DFT results

HSE06 on r²SCAN geometries predicts that an In atom (with a share of the trapped electrons; neighbours O at 2.20, 2.23 and 2.25 Å; nearest metal Zn at 2.69 Å; 4.03 Å from the defect) at interstitial H (charge -1; as a hydroxyl; nearest metals Zn at 2.5 Å, Ga at 2.8 Å, In at 2.9 Å, Zn at 3.0 Å and Ga at 3.1 Å) in amorphous InGaZnO4 (cooled at 270 K/ps) (remark: such values missed their lab check, which had only other elements; a learned potential made the glass; metals trap two of the electrons, and in HSE06 such forms are almost never as stable as charge +1; includes a lasting rearrangement of the glass) has a ¹¹⁵In quadrupolar coupling constant C_Q of -413 MHz and a quadrupole asymmetry parameter η of 0.28.